chalcopyrite CuBSe2
functional: PET-OMAD-S (machine-learned potential)
energy of formation: -0.1 eV per atom

Na2CuPS4 (I-4)
functional: HSE06
energy of formation: -0.8 eV per atom

Li2ScGaS4 (I-4)
functional: r2SCAN
energy of formation: -1.5 eV per atom

GeAlSbSe (P3m1)
functional: r2SCAN+D3(BJ)
energy of formation: -0.4 eV per atom

Cs2Sn2PSb (P3m1)
functional: r2SCAN
energy of formation: -0.4 eV per atom

K2LaTlI6 (R3)
functional: r2SCAN+D3(BJ)-ATM
remark: doubtful: it includes the strain energy of another functional's geometry
energy of formation: -1.7 eV per atom

Ti2Pt (I4/mmm)
functional: PBEsol
energy of formation: -0.7 eV per atom

ScPd2Cu (P4/mmm)
functional: PET-OMAD-S (machine-learned potential)
energy of formation: -0.7 eV per atom

In4BN2Sb3 (R3m)
functional: HSE06
energy of formation: 0.2 eV per atom

Al2S3 (Cc)
functional: SOGGA
energy of formation: -1.0 eV per atom
measured: Al2S3 (P61): formation enthalpy -724 kJ/mol (single crystal, 298 K)

SrCa3Zn2 (P4/mmm)
functional: WC
remark: doubtful: it includes the strain energy of another functional's geometry
energy of formation: -0.1 eV per atom

cubic Mn2NiGa
functional: HSE06
energy of formation: -0.2 eV per atom

Ti2TaMoNb2C6 (C2)
functional: r2SCAN+SOC
energy of formation: -0.7 eV per atom

AgCu4Sn (F-43m)
functional: TPSS
remark: doubtful: it includes the strain energy of another functional's geometry
energy of formation: 0.0 eV per atom

Cu3Ir (I4/mmm)
functional: optB88-vdW
energy of formation: 0.1 eV per atom

Ag2AlF5 (Immm)
functional: PBEsol
energy of formation: -2.2 eV per atom

ZrPtS3Te (P3m1)
functional: r2SCAN-L
remark: doubtful: it includes the strain energy of another functional's geometry
energy of formation: -0.9 eV per atom

TaZrCN (R3m)
functional: PET-OMAD-S (machine-learned potential)
energy of formation: -1.3 eV per atom

AlGa2P2Sb (Cm)
functional: PBEsol
energy of formation: -0.3 eV per atom

Ag2SnSSe2 (Cmc2_1)
functional: PET-MAD-S 1.6 (machine-learned potential)
energy of formation: -0.3 eV per atom

TiMoSi4 (C2/m)
functional: r2SCAN
energy of formation: -0.4 eV per atom

Cs2Rb3LiF6 (C2)
functional: r2SCAN
energy of formation: -2.8 eV per atom

Mg2Pt4Ag2B (I4/mmm)
functional: r2SCAN
energy of formation: -0.5 eV per atom

Ba4SbBiO (I4mm)
functional: r2SCAN
energy of formation: -1.8 eV per atom

In3Ga2Al2P7 (I-4m2)
functional: vdW-DF3-opt1
energy of formation: -0.4 eV per atom

TaNb3Ru4 (Imm2)
functional: LDA
remark: doubtful: it includes the strain energy of another functional's geometry
energy of formation: -0.2 eV per atom

Mg3RhCd2 (P4/mmm)
functional: HSE06
remark: doubtful: it includes the strain energy of another functional's geometry
energy of formation: -0.3 eV per atom

BiSAt (P2_1/m)
functional: LDA
energy of formation: -0.4 eV per atom

HgMn3S2Te2 (Cm)
functional: HSE06
energy of formation: -0.8 eV per atom

Zn5S3Te2 (Imm2)
functional: HSE06
remark: doubtful: it includes the strain energy of another functional's geometry
energy of formation: -0.8 eV per atom

CaLaPdAg (Amm2)
functional: HSE06
remark: doubtful: it includes the strain energy of another functional's geometry
energy of formation: -0.6 eV per atom

LaAg4 (I4/mmm)
functional: r2SCAN+D4+SOC
remark: doubtful: it includes the strain energy of another functional's geometry
energy of formation: -0.2 eV per atom